[r2SCAN+rVV10] HfSnPt2Se8 (space group P2/m), Fe on the Pt site (site 2 of 2), 1 out of 4: unit cell dimension a = 6.399 angstrom, lattice parameter b = 3.757 angstrom, c-axis lattice parameter = 11.68 angstrom, mean dopant-site bond length (CN = 6) = 2.510 angstrom, per-atom volume change ΔV/V0 = -1.641 %
[PET-OMat-S (machine-learned potential)] Fe2Pd6Cu (space group Fmmm): Voigt–Reuss–Hill shear modulus = 53.70 GPa, Hill-averaged Young's modulus = 143.8 GPa, Poisson's ratio (Voigt–Reuss–Hill average) = 0.339, vL (polycrystal) = 4.597 km s⁻¹, polycrystalline transverse sound velocity = 2.271 km s⁻¹, Debye temperature from elastic constants = 311.9 K
[r2SCAN+rVV10] Sc5PdNi4(110) slab (space group P4/mmm), 6.7 Å slab (remark: doubtful: it includes the strain energy of another functional's geometry): surface energy γ = 1.61 J m⁻²
[vdW-DF2] ordered W0.5Mo0.5Se1.5Te0.5 (space group P-6m2), neutral Se vacancy defect (site 1 of 3), vs. pure elements, 48 atoms/cell (remark: doubtful: it includes the strain energy of another functional's geometry): ΔEf = 2.17 eV
[r²SCAN] Hf5Ga2C3 (space group C2/m), B on the C site (site 2 of 2), 1 out of 9: substitutional energy = 1.39 eV
[HSE] KTl2Br3 (space group Immm), (010) surface, 9.8 Å film: calculated direct band gap = 4.054 eV
[r²SCAN] Co4PtNi4 (space group I4/mmm), neutral Co vacancy defect, 27-atom host supercell: mean radial displacement of the defect's first coordination shell (positive outward) = -0.011 angstrom, largest host-atom relaxation distance = 0.064 angstrom
[r²SCAN] stannite-type Cu2HgSnTe4, Mn on the Hg site, 1 out of 4: substitutional energy = -0.72 eV